Simulation summary

formula; space group; system; theory; remark; enthalpy of formation [eV/atom]
Ni1 Ru1 Si4; R-3m; -; DFT-PBEsol; -; -0.4
Cd2 Hg1 Mg2 Se5; R3m; -; DFT-PBEsol; -; -0.7
Al1 Ga1 N1 P1; P3m1; -; DFT-PBE; -; -0.4
Mn1 Nb1 O4; I-4m2; -; vdW-DF-C09; -; -2.4
Al1 La3 O6; P3m1; -; SevenNet-0 (machine-learned potential); -; -3.1
half-Heusler MnPdSb; -; spins ferromagnetic; DFT (LDA); -; -0.1
As1 Ca3 Cl3; Pm-3m; -; DFT-r2SCAN; -; -2.3
ordered Ga0.5Al0.5P; Cm; -; r2SCAN+D3(BJ); -; -0.6
Ca1 Cu1 O1 S1; Pmmm; -; PW91; doubtful: it includes the strain energy of another functional's geometry; -1.2
BiRuFe2O6; R3; -; PW91; "not the ground state; doubtful: it includes the strain energy of another functional's geometry"; -1.0
PbSc2NbO6; R32; -; MACE-MPA-0 (machine-learned potential); -; -2.6
PdNiAg2Sn4; P-3m1; -; SevenNet-l3i5 (machine-learned potential); -; -0.2